First-principles data

Crystal; Space group; System; Theory; Computed smallest direct gap [eV]
OsSe2; Pnnm, no. 58; keeping the FeSe2 lattice; GGA-PBE; 1.329